First-principles data

Crystal, Space group, Functional, Magnetic moment per atom [μB per atom]
BiCs4IO3, P3m1, r2SCANh, 0.00
Br3CsV, P63/mmc, DFT-PBE, 0.00
BaCaCu, P63/mmc, DFT-r2SCAN, 0.00
Eu3F5I, P-6m2, r2SCAN+rVV10, 2.33
BCr3P2V3, P-62m, DFT-r2SCAN, 0.01
orthorhombic GeRh, -, DFT-r2SCAN, 0.00
CoCs3O5, C2/m, r2SCAN+U, 0.11
AcCl6KRb2, Fm-3m, r2SCAN+rVV10, 0.00